Formula	Symmetry	System	Method	Result
CaPtPb2O6	Cmmm	+1.5% [100] uniaxial strain	MACE-MPA-0 (machine-learned potential)	min. optical phonon freq. at Γ (imag. as negative) 65.26 cm-1
NiAs-type AuSn	-	-1% [0001] uniaxial strain	PET-MAD-S 1.6 (machine-learned potential)	min. optical phonon freq. at Γ (imag. as negative) 45.92 cm-1
RhSbSe	P213	at 10 GPa	r2SCAN	min. optical phonon freq. at Γ (imag. as negative) 108.7 cm-1
CaCu	Cmcm	-	PBEsol	min. optical phonon freq. at Γ (imag. as negative) 121.4 cm-1; λ_ep 0.188; conduction-electron mean free path at 300 K 16.43 nm